[r2SCAN+rVV10 with HSE06 band edges] tetragonal ZnGeP2(110) deposited on tetragonal Ga2AsP(100) [zincblende (110)] (remark: not checked against measurements): VBM of ZnGeP2 relative to Ga2AsP = -0.22 eV, CBM of ZnGeP2 relative to Ga2AsP = -0.11 eV
[r2SCAN+rVV10 with HSE06 band edges] orthorhombic Co2Si(001) contact to hexagonal MoSe2(0001) (remark: this method failed a lab check: a barrier's change between two metals on one substrate): electron Schottky barrier = 0.70 eV, hole Schottky barrier = 0.71 eV
[r2SCAN with HSE06 band edges] GaN(10-10)–ScP interface (remark: this method failed its lab check): electron Schottky barrier = 1.13 eV, hole Schottky barrier = 2.03 eV
[r2SCAN+rVV10] tetragonal MgAs4(103)/tetragonal ZnGeAs2(100) interface: interfacial work of separation = 0.82 J/m^2, shortest nearest-neighbor distance across the interface = 2.38 Å, dipole potential step across the interface = -0.02 eV
[r2SCAN] Si(001)–Sc3Si5 interface, with segregated Ge: specific interfacial energy = 0.86 J/m^2
[r2SCAN+rVV10] hexagonal Os(0001)/trigonal SiO2(01-11) interface (remark: this method failed a lab check: work of separation): interfacial work of separation = 1.60 J/m^2
[r2SCAN+rVV10] Hf(0001) on ThO2(111): interfacial spacing d = 1.37 Å
[r2SCAN+rVV10] trigonal BeF2(10-10)/InSe(0001) (P6_3/mmc) interface: interfacial work of separation = 0.20 J/m^2, shortest nearest-neighbor distance across the interface = 2.92 Å, dipole potential step across the interface = 0.61 eV
[HSE06+SOC] junction between AlAs and GaAs0.9375P0.0625, strained to AlAs (001): CBM of GaAs0.9375P0.0625 relative to AlAs = -0.086 eV, VBM of AlAs relative to GaAs0.9375P0.0625 = -0.588 eV, theoretical band gap E_g of AlAs = 1.992 eV, theoretical band gap E_g of GaAs0.9375P0.0625 = 1.318 eV
[r2SCAN+rVV10] I-42d CdSiAs2(101) on I-42d ZnGeAs2(101), fit 2: interfacial work of separation = 1.62 J/m^2, distance between the closest film and substrate atoms = 2.36 Å, potential energy step across the interfacial dipole layer = -0.23 eV
[r2SCAN+rVV10] I-42d ZnSiAs2(110) on F-43m ZnS(110) (remark: not checked against measurements): VBM of ZnSiAs2 relative to ZnS = 1.38 eV, CBM of ZnSiAs2 relative to ZnS = 0.00 eV
[r2SCAN+rVV10] P63/mmc C(0001) on P4/mmm SrNb4O6(001): interfacial work of separation = 0.81 J/m^2, shortest nearest-neighbor distance across the interface = 2.97 Å, contact potential difference V_CPD = 2.91 eV
[r2SCAN+rVV10 with HSE06 band edges] P42/nmc ZrO2(100) on Ia-3 Lu2O3(110): VBM of ZrO2 relative to Lu2O3 = -0.17 eV, CBM of ZrO2 relative to Lu2O3 = -0.20 eV
[r2SCAN+rVV10] hexagonal WC(11-20)/orthorhombic Ag2O3(010) interface: shortest nearest-neighbor distance across the interface = 1.31 Å, dipole potential step across the interface = -1.30 eV
[r2SCAN+rVV10 with HSE06 band edges] P-6m2 WN(0001) on R-3 CaSnO3(0001) (remark: this method failed a lab check: a barrier's change between two metals on one substrate): electron Schottky barrier = 3.87 eV, hole Schottky barrier = 0.94 eV
[r2SCAN] a-Al2O3/crystalline IrW interface, interfacial oxygen 2 nm⁻² (remark: a learned potential made the glass): metal work function after separation from the dielectric = 5.380 eV, unrelaxed work of adhesion = 2.551 J/m^2
[r2SCAN+rVV10] 1L MoSSe (Se side down)/Co(10-10) interface: rigid work of separation = 1.098 J/m^2, height of the monolayer above the substrate surface = 2.225 Å, contact work function = 4.828 eV, change in E_vac after adding the 2D layer = 0.302 eV
[r2SCAN+rVV10] Fm-3m ErAs(100) on Immm Nb3B4(001): interfacial work of separation = 2.35 J/m^2, shortest nearest-neighbor distance across the interface = 2.65 Å, contact potential difference V_CPD = -0.01 eV
[HSE06+SOC] junction between Si0.21875Ge0.78125 and Si0.375Ge0.625, strained to Si (001): CBM of Si0.375Ge0.625 relative to Si0.21875Ge0.78125 = -0.061 eV, VBM of Si0.21875Ge0.78125 relative to Si0.375Ge0.625 = 0.164 eV, theoretical band gap E_g of Si0.21875Ge0.78125 = 0.590 eV, theoretical band gap E_g of Si0.375Ge0.625 = 0.693 eV
[r2SCAN+rVV10] cubic Sc2O3(100)/hexagonal CdS(11-20) interface: interfacial work of separation = 1.02 J/m^2, shortest nearest-neighbor distance across the interface = 2.10 Å, dipole potential step across the interface = -1.26 eV
[r2SCAN with HSE06 band edges] GaSb(001)–La2Sb interface (remark: this method failed its lab check): electron Schottky barrier = 0.17 eV, hole Schottky barrier = 0.37 eV
[r2SCAN with HSE06 band edges] ZnTe(001)–TaNi2Ga interface (remark: this method failed its lab check): electron Schottky barrier = 1.44 eV, hole Schottky barrier = 0.52 eV
[r2SCAN+rVV10] cubic Nb(110)/rhombohedral GeSb2Te4(0001) interface: shortest nearest-neighbor distance across the interface = 2.74 Å, dipole potential step across the interface = 0.16 eV
[r2SCAN+rVV10 with HSE06 band edges] P42/ncm AuI(001) on P63mc AlN(10-10): VBM of AuI relative to AlN = 1.40 eV, CBM of AuI relative to AlN = -2.14 eV
[r2SCAN with HSE06 band edges] 6H-SiC(0001)–RhPb2 interface (remark: this method failed its lab check): electron Schottky barrier = 1.15 eV, hole Schottky barrier = 1.76 eV
[r2SCAN with hybrid band edges] amorphous Sc0.9Y0.1O1.5 on 4H-SiC (remark: a learned potential made the glass): VBO (barrier for holes) = 2.279 eV
[r2SCAN+rVV10] monolayer phosphorene on Ta(111) (remark: the sheet didn't stay whole): rigid work of separation = 6.024 J/m^2, height of the monolayer above the substrate surface = 1.423 Å, contact work function = 3.917 eV, change in E_vac after adding the 2D layer = 0.982 eV
[r2SCAN] InGaAs2(001)–TiPt3 interface: specific interfacial energy = 0.82 J/m^2
[r2SCAN with HSE06's opening] a-SiO2/largely crystalline HfO2 stack with a dipole layer of 75% Ac/25% Lu oxide (remark: a learned potential made the glass): theoretical VBM-to-CBM gap of the slab = 4.730 eV
[r2SCAN] N_Si at the Y3Si5(0001)/Si(111) interface, 1.3×10¹⁴ per cm² (remark: another sort of site lies lower; a lone dopant may differ; an idealized interface; this method failed its lab check): E(interstitial in Si interior) − E(main interface site) = 1.76 eV, energy change on moving the impurity from the main interface site to a substitutional site in the silicon interior = 1.81 eV, energy at the substitutional site in the sixth Si atomic layer relative to the main interface site = 1.74 eV, site energy when replacing a host atom in the third silicon atomic layer, with the main interface site taken as zero = 1.50 eV, site energy w.r.t. the main interface site (substitutional, 1st Si atomic layer) = 1.65 eV, energy difference, interfacial interstitial minus principal interface site = -1.03 eV
[r2SCAN] Ge on (001)-oriented Si0.25Ge0.75 with Al occupying Ge or Si lattice sites at the interface, 1.59×10¹⁴ per cm² (remark: the alloy is an ordered stand-in): E(Ge site, bulk Si0.25Ge0.75) − E(main interface site) = 0.14 eV, E(Si site, bulk Si0.25Ge0.75) − E(main interface site) = 0.13 eV, substitutional impurity energy on the silicon site in the sixth atomic plane of Si0.25Ge0.75, referenced to the principal interface site = 0.13 eV, ΔE vs. main interface site (Ge site, 3rd atomic layer of Si0.25Ge0.75) = 0.12 eV, E(Ge site, 2nd Si0.25Ge0.75 atomic layer) − E(main interface site) = 0.11 eV, site energy w.r.t. the main interface site (substituting for Ge, 1st Si0.25Ge0.75 atomic layer) = 0.09 eV
[r2SCAN] B_Ge at the NiGe(010)/Ge(001) interface, 1.55×10¹⁴ per cm² (remark: an idealized interface; this method failed its lab check): E(Ge site, bulk NiGe) − E(main interface site) = 0.74 eV